Simulation summary

a Si vacancy near the interface of SiO2 on the polar faces of 4H-SiC, 0.7 Å into the 4H-SiC from interface 1, the Si face, (0001), of 4H-SiC against SiO2, at a site bonded to 3 C + 1 O | HISS (remark: one site in one model; the defect moves or rebonds away from this site; includes a wider rearrangement of the stack; the same calculation in HSE06 missed its lab check) | disproportionation energy U_eff for 2 D^q → D^(q+1) + D^(q−1), q = +1 1.31 eV